Calculated properties

r2SCAN gives Si: silicon with 3 B and 1 Ga added, and 3 Si removed, structure 4e1a96 a relative energy (starting structure = 0) of -0.63 eV.
r2SCAN predicts that HfO2: monoclinic HfO2 with 1 Al added, and 1 Hf and 2 O removed, in charge state +1, structure abcc74 has a relative energy (starting structure = 0) of -0.20 eV.
PBEsol predicts that SiC: 4H-SiC with 1 Al and 2 C added, and 2 Si removed, in charge state −1, structure 2df32a has a relative energy (starting structure = 0) of -0.31 eV.
PBEsol gives SiO2: α-quartz with 1 B and 2 N added, and 1 O and 1 Si removed, structure 9ff429 a relative energy (starting structure = 0) of -1.75 eV.